quartz (SiO2) (#154), (F_i + Mg_Si) complex, lowest-energy structure taken separately for each charge
functional: DD-r2SCAN
remark: not checked against measurements
trace of the relaxation volume tensor for q = -2, EF at the VBM: 23.0 Å³
charge-state -2 relaxation volume, Fermi level pinned to the conduction band edge: -18.3 Å³

corundum (Al2O3), (Mg_Al + Ca_Al) complex, charge -1, spin 1/2, about C1 symmetry, nucleus: O with 4 Al at 1.86 to 1.98 Å, 4.93 Å from the atom with the most spin
functional: HSE06 hybrid DFT
smallest-magnitude principal value of the ¹⁷O hyperfine tensor: -0.01 MHz
principal component of A(¹⁷O) with the second-largest magnitude: 0.03 MHz
principal component of A(¹⁷O) with the largest absolute value: -9.83 MHz
core correction A1c to the ¹⁷O Fermi-contact hyperfine coupling: 2.55 MHz

hydrogen loss from adsorbed H2O (H2O* → OH* + H*) on the Ru(0001) slab carrying 1.9 preadsorbed C5H4Me groups per nm², supercell area of 1.59 nm²
functional: harmonic transition-state theory on r2SCAN+rVV10//rev-vdW-DF2
remark: the same calculation in rev-vdW-DF2 missed its lab check on clean surfaces' barriers; any barrier to entering the layer is left out
base-10 logarithm of the reaction probability per incident gas molecule at 300 °C, if not blocked by the layer: -1.8

amorphous InZnO_x (In/Zn = 1/3), O atom (bonded to 1 In and 3 Zn at 1.98 to 2.12 Å), no defects, quench #7
functional: LAK on r2SCAN geometries
remark: such values missed their lab check; a learned potential made the glass
¹⁷O quadrupole coupling C_Q (eQV_zz/h): 2.73 MHz